formula  system  method  remark  result
a free-standing (101) film of 8 cation layers cut from polar orthorhombic (Pca21) HfO2  polar axis c, at +3% biaxial strain, with 1 × (OH⁻ added on the positive face and H⁺ added on the negative face) per 39 Å² cell  one-shot HSE06 on r2SCAN+rVV10 orbitals and geometries  this method missed its lab check; sensitive to the arrangement of H; the k-mesh can miss a band edge  ionisation energy (from the bulk band edge, polarization's positive face) 8.36 eV; ionisation energy (from the bulk band edge, polarization's negative face) 6.61 eV
freestanding (011)-oriented monoclinic Hf0.5Zr0.5O2 (P21/c) thin film with a thickness of 8 cation layers  Hf/Zr alternating plane by plane, after adsorption of 4 H2O per side per 38 Å² cell  one-shot HSE06 on r2SCAN+rVV10 orbitals and geometries  this method missed its lab check; some molecules are loosely bound and turn easily; sensitive to the arrangement of H; the k-mesh can miss a band edge  ionisation energy (from the bulk band edge, face with the higher vacuum level) 6.04 eV; ionisation energy (from the bulk band edge, face with the lower vacuum level) 5.99 eV
freestanding (100)-oriented nonpolar Pbcn ZrO2 thin film with a thickness of 6 cation layers  +3% biaxially strained bare slab, indexed to a 5.0 × 5.6 × 5.2 Å cell  one-shot HSE06 on r2SCAN+rVV10 orbitals and geometries  this method missed its lab check; the Pbcn crystal isn't quite a minimum; the k-mesh can miss a band edge  ionisation energy (from the bulk band edge, mean of both faces) 8.63 eV